Zr4RhCu in No. 65, same cell size and shape as Ti4RhCu / HSE / lowest zone-center optical phonon frequency (negative if imaginary): 106.0 1/cm
PNO2F6 in No. 65, at 1 gigapascals / r2SCAN+D3(BJ) / lowest zone-center optical phonon frequency (negative if imaginary): 13.03 1/cm
BeCdZn2Te4 in No. 115 / GGA-PBEsol / lowest zone-center optical phonon frequency (negative if imaginary): 35.51 1/cm / ε∞ (isotropic average): 8.651 / orientation-averaged phonon thermal conductivity at room temperature: 6.478 W/(m K) / in-plane (⊥ c) lattice thermal conductivity at room temperature: 7.288 W/(m K) / κl,avg (300 K, no isotope scattering): 6.689 W/(m K) / long-wavelength index of refraction (isotropic average): 2.941
Ca2AgAl7 in No. 99 / PET-OMAD-S (machine-learned potential) / lowest zone-center optical phonon frequency (negative if imaginary): 79.82 1/cm
dinickel germanide in No. 194, (11-20) plane strained biaxially by +1% / PET-OMat-S (machine-learned potential) / lowest zone-center optical phonon frequency (negative if imaginary): 89.55 1/cm
BaSr3Ni4Si4 in No. 107 / PET-OMAD-S (machine-learned potential) / lowest zone-center optical phonon frequency (negative if imaginary): 81.27 1/cm
SrH2SnO2BrCl in Cm / MACE-MPA-0 (machine-learned potential) / lowest zone-center optical phonon frequency (negative if imaginary): 57.26 1/cm
H2AlI5 in No. 1 / r2SCAN+D3(BJ) / lowest zone-center optical phonon frequency (negative if imaginary): 26.73 1/cm
RbHI2 in No. 140 / sX-LDA / lowest zone-center optical phonon frequency (negative if imaginary): 21.91 1/cm
sodium hexachloroplumbate(IV) in No. 164 / r²SCAN / lowest zone-center optical phonon frequency (negative if imaginary): -71.81 1/cm
1T-vanadium(IV) selenide in No. 164, (0001) plane strained biaxially by +0.8% / LDA / lowest zone-center optical phonon frequency (negative if imaginary): 152.7 1/cm
Ir2Al2Ge in No. 164 / MACE-MPA-0 (machine-learned potential) / lowest zone-center optical phonon frequency (negative if imaginary): 96.62 1/cm
Sc4AsSe3 in No. 65, (001) plane strained biaxially by +1% / GGA-PBEsol / lowest zone-center optical phonon frequency (negative if imaginary): 83.06 1/cm
CaPdGa2Ge in No. 107 / HSE / lowest zone-center optical phonon frequency (negative if imaginary): 104.4 1/cm
Ca2AuBi in No. 225, (001) plane strained biaxially by -2.25% / PET-OMat-S (machine-learned potential) / lowest zone-center optical phonon frequency (negative if imaginary): 42.78 1/cm
KCoO2 in P4/nmm, +1% biaxial strain in the (001) plane / HSE (remark: not the ground state) / lowest zone-center optical phonon frequency (negative if imaginary): 103.9 1/cm
GaAl3N4 in No. 156, at 20 gigapascals / r²SCAN / lowest zone-center optical phonon frequency (negative if imaginary): 137.0 1/cm / orientation-averaged phonon thermal conductivity at room temperature: 213.7 W/(m K) / in-plane (⊥ c) lattice thermal conductivity at room temperature: 262.0 W/(m K) / c-axis component of the lattice thermal conductivity tensor at room temperature: 116.9 W/(m K) / κl,avg (300 K, no isotope scattering): 225.2 W/(m K)
Mn2As3P5 in No. 1 / PET-OMat-S (machine-learned potential) / lowest zone-center optical phonon frequency (negative if imaginary): 117.4 1/cm
dhcp Pd in P63/mmc / HSE12s / lowest zone-center optical phonon frequency (negative if imaginary): -32.01 1/cm
Ti2RhPtSi2 in P-6m2 / r²SCAN / lowest zone-center optical phonon frequency (negative if imaginary): 42.65 1/cm
GaAl3As3Sb in No. 8 / SevenNet-l3i5 (machine-learned potential) / lowest zone-center optical phonon frequency (negative if imaginary): 61.39 1/cm
TaAu in No. 129, +1.2% uniaxial strain parallel to [100] / EAM (force field) / lowest zone-center optical phonon frequency (negative if imaginary): 45.83 1/cm
SrAuCuSi2 in No. 119, -1.6% uniaxial strain parallel to [001] / GGA-PBEsol / lowest zone-center optical phonon frequency (negative if imaginary): 68.19 1/cm
ZnGa2SiAs4 in No. 121, (100) plane strained biaxially by +1% / GGA-PBEsol / lowest zone-center optical phonon frequency (negative if imaginary): 73.85 1/cm
TaNbCu3Al3 in No. 99, (001) plane strained biaxially by -3% / HSE / lowest zone-center optical phonon frequency (negative if imaginary): 111.0 1/cm
Sr3Sc2O6 in I4/mmm / SevenNet-0 (machine-learned potential) / lowest zone-center optical phonon frequency (negative if imaginary): 52.32 1/cm
tellurium(IV) oxide in No. 26 / r2SCAN+D3(BJ) / lowest zone-center optical phonon frequency (negative if imaginary): -44.08 1/cm
HgPbS2 in Cm / GGA-PBEsol / lowest zone-center optical phonon frequency (negative if imaginary): 19.58 1/cm
BeCd2ZnS4 in No. 160 / r²SCAN / lowest zone-center optical phonon frequency (negative if imaginary): 32.30 1/cm / ε∞ (isotropic average): 5.387 / long-wavelength index of refraction (isotropic average): 2.321 / Δn (ne − no): 0.069
MoZn2Al in P4/mmm, +3% shear strain between [100] and [001] / GGA-PBEsol / lowest zone-center optical phonon frequency (negative if imaginary): 167.9 1/cm
TiAu2 in No. 139, (100) plane strained biaxially by -1.2% / GGA-PBEsol / lowest zone-center optical phonon frequency (negative if imaginary): 119.0 1/cm
Sc2Co2MnCuGe4 in No. 21 / r²SCAN / lowest zone-center optical phonon frequency (negative if imaginary): 78.95 1/cm